First-principles data

When ordered LaCuAs$_{0.75}$P$_{0.25}$ in Imm2 is calculated with BEEF-vdW (remark: doubtful: it includes the strain energy of another functional's geometry), the mixing energy relative to LaCuP and LaCuAs in the P63/mmc structure is 2.855 meV per atom.